First-principles data

Formula	System	Method	Remark	Result
Fd-3m ZnCr2O4(100) on I4/m Ba2CaWO6(001)	-	r2SCAN+rVV10 with HSE06 band edges	-	valence band offset (ZnCr2O4 relative to Ba2CaWO6) -0.13 eV; conduction band offset (ZnCr2O4 relative to Ba2CaWO6) -0.12 eV
Fm-3m Co2FeGa(110)/Pnma Bi2S3(100) contact	-	r2SCAN+rVV10 with HSE06 band edges	this method failed a lab check: a barrier's change between two metals on one substrate	p-SBH 1.54 eV
Fm-3m GeTe(100) on P63/mmc CaIn2P2(10-10)	-	r2SCAN+rVV10	-	ideal work of separation (W_sep) 0.46 J m-2; shortest nearest-neighbor distance across the interface 2.95 Å; dipole potential step across the interface 0.42 eV
S substituting for Si at the NiSi(001)/Si(001) interface	1.12×10¹⁴ per cm²	r²SCAN	a nearly equal site gives another shift; an idealized interface; this method failed its lab check	change in electron barrier height upon doping -0.27 eV